Yttrium at the iridium position (Y<sub>Ir</sub>) in IrGe<sub>4</sub> [P3<sub>1</sub>21] (1 in 6) was studied in PBEsol, where its substitution energy equals 1.6 eV.
Within r2SCAN+D3(BJ)-ATM, silver at the copper position (Ag<sub>Cu</sub>) in Ca<sub>2</sub>Pt<sub>3</sub>CuGa<sub>4</sub> [P-4m2] (1 in 4) is found to have a substitution energy of 0.1 eV.
Within HSE06, copper at the magnesium position (Cu<sub>Mg</sub>) in Mg<sub>2</sub>PdZn<sub>5</sub> [I4/mmm] (1 in 8) (remark: doubtful: the k-mesh, or the interpolation on it, may be too coarse) is found to have a substitution energy of 0.0 eV.
Within HSE06, germanium at the tin position (Ge<sub>Sn</sub>) (site 1 of 3) in Sn<sub>3</sub>Si<sub>11</sub>C<sub>2</sub> [P3m1] (1 in 9) is found to have a substitution energy of -0.9 eV.
Within LDA, lead at the titanium position (Pb<sub>Ti</sub>) in TiSi<sub>2</sub> [P3<sub>2</sub>12] (1 in 9) (remark: doubtful: it includes the strain energy of another functional's geometry) is found to have a substitution energy of 4.9 eV.
Gallium at the aluminum position (Ga<sub>Al</sub>) in V<sub>6</sub>AlSn [Pm-3] (1 in 4) was studied in PBEsol, where its substitution energy equals -0.2 eV.
Within HSE06, phosphorus at the sulfur position (P<sub>S</sub>) (site 1 of 2) in Pb<sub>5</sub>S<sub>3</sub>Se<sub>2</sub> [C2/m] (1 in 9) is found to have a substitution energy of 2.0 eV.
Within r2SCAN+SOC, Cd substituting for Nb in L12 NbRu3 [Pm-3m] (1 in 8) (remark: doubtful) is found to have a substitution energy of 2.9 eV.
Lead substituting for bismuth in Cs2InBiI6 [R-3, #148] (1 in every 4 substituted) was studied in LDA (remark: doubtful: it includes the strain energy of another functional's geometry), where its substitution energy equals -0.7 eV.
Tin at the gallium position (Sn<sub>Ga</sub>) in CuCd<sub>2</sub>GaS<sub>4</sub> [Cm] (1 in 4) was studied in LDA (remark: doubtful: it includes the strain energy of another functional's geometry), where its substitution energy equals 1.3 eV.
Co substituting for Ru in OsRuP4 [P2/m] (1 in 8) was studied in HSE06, where its substitution energy equals 1.2 eV.
Antimony at the tellurium position (Sb<sub>Te</sub>) in SrAgTeF [P4/nmm] (1 in 8) was studied in MACE-MPA-0 (machine-learned potential), where its substitution energy equals 1.1 eV.
Within PBEsol, aluminum at the gallium position (Al<sub>Ga</sub>) in Sc<sub>4</sub>Rh<sub>2</sub>PtGa [R-3m] (1 in 4) is found to have a substitution energy of 0.4 eV.
Arsenic at the zinc position (As<sub>Zn</sub>) in ordered chalcopyrite ZnSnP<sub>2</sub> (1 in 8) was studied in MACE-MPA-0 (machine-learned potential), where its substitution energy equals 1.8 eV.
Within PET-MAD-S 1.6 (machine-learned potential), germanium at the gallium position (Ge<sub>Ga</sub>) in Y<sub>2</sub>IrGa<sub>3</sub> [P6<sub>3</sub>/mmc] (1 in 18) is found to have a substitution energy of 0.2 eV.
Within r2SCAN, Pb substituting for In (next to 4 N) in In3AlN3P [P3m1] (1 in 12) is found to have a substitution energy of 2.3 eV.
Bismuth at the germanium position (Bi<sub>Ge</sub>) (next to 4 Si) in SiGe [P-4m2] (1 in 32) was studied in PBEsol (remark: doubtful), where its substitution energy equals 1.4 eV.
Within r2SCAN+SOC, antimony at the magnesium position (Sb<sub>Mg</sub>) (site 3 of 3) in Mg<sub>3</sub>Zn<sub>5</sub>O<sub>8</sub> [R3m] (1 in 9) is found to have a substitution energy of 6.5 eV.
Within SOGGA, tin at the silicon position (Sn<sub>Si</sub>) (site 2 of 4) in Ge<sub>3</sub>Si<sub>2</sub> [Imm2] (1 in 20) (remark: doubtful: it includes the strain energy of another functional's geometry) is found to have a substitution energy of 0.3 eV.
Within PET-MAD-S 1.6 (machine-learned potential), gold at the copper position (Au<sub>Cu</sub>) in Nb<sub>3</sub>Mo<sub>3</sub>CuAl [R3] (1 in 4) is found to have a substitution energy of -0.7 eV.
Within TM, indium at the manganese position (In<sub>Mn</sub>) in Cu3Au-type MnNi<sub>3</sub> (1 in 8) (remark: doubtful: it includes the strain energy of another functional's geometry) is found to have a substitution energy of 0.3 eV.
Nitrogen at the sulfur position (N<sub>S</sub>) (next to 1 Cu and 3 In) in CuInS<sub>2</sub> [R3m] (1 in 14) was studied in N12, where its substitution energy equals 1.5 eV.
Lithium at the gold position (Li<sub>Au</sub>) (11-fold site) in MgAu<sub>7</sub>Al<sub>2</sub> [Fmmm] (1 in 21) was studied in HSE06 (remark: doubtful: it includes the strain energy of another functional's geometry), where its substitution energy equals -0.2 eV.
Iodine at the bromine position (I<sub>Br</sub>) (site 1 of 2) in Ag<sub>2</sub>SnGeBr<sub>6</sub> [R3] (1 in 18) was studied in PBEsol, where its substitution energy equals 0.3 eV.
Within PBEsol, silicon at the carbon position (Si<sub>C</sub>) in MgHf<sub>2</sub>C [R-3m] (1 in 13) is found to have a substitution energy of 2.6 eV.
Pb substituting for Al (next to 3 C) in Al6C3N2 [R-3m] (1 in 18) was studied in MACE-MPA-0 (machine-learned potential), where its substitution energy equals 4.9 eV.
Within HSE06, germanium at the tin position (Ge<sub>Sn</sub>) (site 2 of 3) in Ca<sub>2</sub>AgZn<sub>3</sub>Sn<sub>4</sub> [C222] (1 in 12) (remark: doubtful: it includes the strain energy of another functional's geometry) is found to have a substitution energy of 0.1 eV.
Tantalum at the titanium position (Ta<sub>Ti</sub>) in Ti<sub>2</sub>Ni<sub>2</sub>Ag [P4/mbm] (1 in 12) was studied in GAM, where its substitution energy equals 0.6 eV.
The point defect Cl_Se in Pb4SSeTe2 [R-3m, rhombohedral] (1 in every 4 substituted) was studied in LDA (remark: doubtful), where its substitution energy equals -0.4 eV.
Sn substituting for Bi in LaBiAl2O6 [R32] (1 in 4) was studied in PBEsol, where its substitution energy equals 0.8 eV.
Lead at the sodium position (Pb<sub>Na</sub>) in Rb<sub>2</sub>Na<sub>2</sub>ThO<sub>4</sub> [C2/m] (1 in 6) was studied in LDA (remark: doubtful: it includes the strain energy of another functional's geometry), where its substitution energy equals 1.6 eV.
Zinc at the gallium position (Zn<sub>Ga</sub>) in NiGa<sub>4</sub>Al [I4/mcm] (1 in 16) was studied in HSE06 (remark: doubtful: it includes the strain energy of another functional's geometry), where its substitution energy equals 0.2 eV.